According to DFT (PBE), a (11-20)-oriented surface of VSi3C4 (P3m1, #156) (d_slab = 4.7 Å) has a magnetization M of 0.00 μB/atom.

According to DFT (PBE), Co (Fm-3m, #225) has a magnetization M of 1.65 μB/atom. Experimentally, it has a saturation moment per atom of 1.8 μB (fcc).

According to DFT (r2SCAN), Pt2Co3Ni3 (C2/m, #12) (remark: doubtful) has a magnetization M of 1.09 μB/atom.

According to DFT (LDA), a (110)-oriented surface of Ti2CrN3 (I4/mmm, #139) (d_slab = 4.2 Å) has a magnetization M of 0.39 μB/atom.

At the DFT (r2SCAN) level, a (010)-oriented surface of Fe3Co (Cmmm, #65) (d_slab = 4.0 Å) shows a magnetization M of 2.62 μB/atom.

According to DFT (PBEsol), a (001)-oriented surface of VNbSe4 (P21/c, #14) (d_slab = 11.5 Å) has a magnetization M of 0.13 μB/atom.

At the DFT (r2SCAN) level, the (110) surface of CoCuAl (F-43m) (9.7 Å film) shows a magnetization M of 0.43 μB/atom.

According to LDA (VWN), the (111) surface of Ni (Fm-3m) (6.1 Å film) (remark: doubtful) has a magnetization M of 0.65 μB/atom.

At the DFT (PBEsol) level, a (110)-oriented surface of FeCoNi2 (Pmmm, #47) (d_slab = 8.0 Å) shows a magnetization M of 1.42 μB/atom.

According to HSE06@PBE, Rb4MoSe4 (P-43m, #215) has a magnetization M of 0.22 μB/atom.

According to DFT (r2SCAN), a (111)-oriented surface of GdPt3 (Pm-3m, #221) (d_slab = 11.8 Å) has a magnetization M of 1.77 μB/atom.

At the DFT (PBE) level, La4Mn3FeSi4 (I-42m, #121) shows a magnetization M of 0.43 μB/atom.